Crystal; Symmetry; Method; Volume [Å³ per atom]
Li2HgSiSe4; C2; HSE; 24.4